DFT results

binding of neutral C5H8O2 to [Ti(C5H7O2)(OH)3(H2O)] in water yielding [TiO(C5H7O2)2(H2O)] and 2 H2O, ligand, in any protonation state: acetylacetonate by ωB97M-V/SMD//B3LYP-D4 with 12 explicit outer waters (remark: not checked against measurements, and ωB97M-V/SMD's mean absolute error on binding constants is 2.5 log units) => log10 of the equilibrium constant at 25 °C 4.0, standard Gibbs energy of reaction at 25 °C -23.1 kJ/mol
amorphous multicomponent oxide with In, Ga and Zn cations in a mole ratio of 1:2:1, O atom (neighbours Ga at 1.90 Å (which has 4 O), Ga at 1.94 Å (4 O), Zn at 2.11 Å (4 O), In at 2.39 Å (5 O)), sample 6, generated by quenching, no defect introduced, smeared by 1 eV, energy axis anchored to the peak position measured for ZnO by LAK with a full core hole on r2SCAN geometries (remark: such values missed their lab check; a learned potential made the glass) => onset of the O K-edge absorption (where the cross-section reaches 0.25 Mb) 532.43 eV, centroid of the O K-edge absorption (over 528 to 548 eV) 538.47 eV, peak energy of the O K-edge absorption (1st of 2 peaks) 534.3 eV, peak energy of the O K-edge absorption (2nd of 2 peaks) 538.5 eV
Zn4SeS3 (P-43m), Sr on Zn's site, an ordered alloy, with the pure elements as reservoirs by rev-vdW-DF2 with HSE06 band edges (remark: not converged with the cell's size; not checked against measurements) => formation energy with Fermi level in mid gap -1.00 eV, most stable charge with Fermi level in mid gap 0.00 e
aqueous cleavage of the Ge-Ge bond of Ge(OGeH3)3-GeH3 (a cluster model of germanium under its native oxide) by F⁻, plus 3 explicit H2O, etchant conc. 1 M, proceeding associatively by PBE0-D3(BJ)/SMD//B3LYP-D4 (remark: this method missed its lab check; rough, as its top isn't a saddle; ωB97M-V's barriers for Ge and SiGe are far above those from measured etch rates) => Gibbs energy barrier at 25 °C (largest rise from the reactants or any minimum reached first) 140.4 kJ/mol, log10 of the Eyring rate per bond in s⁻¹ (25 °C, 1 mol/L of etchant) -11.8